Calculated properties

Al1 Fe1 La2 O6 [P4/mmm, No. 123] / TPSS (remark: doubtful) / largest spin moment on one atom: 2.108 μB
Rb7CrP4 [Pmn21] / PBE / largest spin moment on one atom: 1.050 μB
Cd1 Mn1 Te2 [Cm, No. 8], applied [100]–[010] shear of +0.75% / RPBE / largest spin moment on one atom: 4.059 μB
LaCeCu2Sn2 [P-6m2] / r2SCAN / largest spin moment on one atom: 0.842 μB
Cr7 Mg1 O12 [Im-3, No. 204] / PBE+U / largest spin moment on one atom: 3.060 μB
Sr3Ni2O5 [Immm], -2.4% biaxial strain in the (100) plane / PBE+U / largest spin moment on one atom: 1.162 μB
F2 Ge1 O4 V2 [Pnma, No. 62], biaxially strained by +2% in the (100) plane / r2SCAN / largest spin moment on one atom: 1.508 μB / energy relative to the unstrained cell: -8.110 meV/atom / mean in-plane stress, positive in tension: 3.218 GPa
Cr1 La1 O3 [Pnma, No. 62], ferromagnetic / r2SCAN+rVV10 / largest spin moment on one atom: 2.402 μB [experiment: Cr1 La1 O3 (perovskite, Pnma): ordered moment 2.8 μB (for Cr)]